First-principles data

We ran r2SCAN on the point defect V$_\text{Y}^{0}$ in yttrium aluminum nitride Y$_3$AlN [Pm$\bar{3}$m, no. 221] (Y-rich) and found that its unrelaxed formation energy is 2.84 eV.
We ran r2SCAN on the (110) surface of Pd3Ag2S [P4132] (ending in 2 Ag over 2 Pd) and found that its work function is 4.42 eV.